Simulation summary

* InAg3Ga4S8 in P4/m: HSE06 median optical transition energy E_med 5.815 eV